r2SCAN+D3(BJ) run on 1T-ZrTe₂ [No. 164], Ti on the Zr site, with 11.1% titanium finished: electronic DOS in a window of about ±0.4 eV centered on the Fermi energy = 0.278 states/eV per atom
rMS-RPBEl run on NbWSi3C5 [P3m1], N substituting for C (site 4 of 5), 1 in 20 finished: electronic DOS in a window of about ±0.4 eV centered on the Fermi energy = 0.311 states/eV per atom
DFT (PBEsol) run on Cu₄CaP₂ [No. 166], O on the P site, on 1 of 8 sublattice sites finished: substitution energy E_sub = -0.92 eV
DFT (PBEsol) run on Pt₅Ta [No. 12] finished: cell volume per atom = 15.3 Å^3/atom
r2SCAN+D3(BJ) run on ferroelectric NbLiO₃ [No. 161], Ir on the Nb site, on 1 of 8 sublattice sites finished: M_tot per cell = 2 μ_B, highest spin moment of any atom = 0.926 μ_B
r2SCAN+rVV10 run on W3Se2Te4 [P-6m2], I substituting for Se, 1 in 8 finished: substitution energy E_sub = 1.63 eV
r2SCAN meta-GGA run on GaRhMg₄ [No. 140], neutral Ga monovacancy, 24-atom simulation cell finished: electronic DOS in a window of about ±0.4 eV centered on the Fermi energy = 0.390 states/eV per atom
MACE-MPA-0 (machine-learned potential) run on AlSc₅Mg₄ [No. 123] finished: G_VRH = 32.07 GPa, polycrystalline Young's modulus (Hill) = 80.64 GPa, elastic modulus C11 = 76.41 GPa, elastic modulus C12 = 46.18 GPa, elastic modulus C13 = 46.77 GPa, elastic modulus C33 = 67.45 GPa
AM05 run on Ti6Ga2C [Fm-3m] (remark: doubtful: it includes the strain energy of another functional's geometry) finished: E_f = -0.50 eV per atom
HSE03 run on TiHf₆C₅N₂ [No. 8], neutral Hf monovacancy (site 6 of 6), 42-atom simulation cell finished: electronic DOS in a window of about ±0.4 eV centered on the Fermi energy = 0.122 states/eV per atom
DFT-LDA run on Zn₅Cd₃S₅Se₃ [No. 8], neutral Cu interstitial, 32-atom simulation cell finished: calculated width of the largest electronic gap close to EF = 0.739 eV, calculated HOMO-LUMO energy gap ΔEHL = 0.000 eV
MACE-MPA-0 (machine-learned potential) run on Y2CoPtC [P4/mmm], Cu substituting for Co, 1 in 6 finished: substitution energy E_sub = 1.17 eV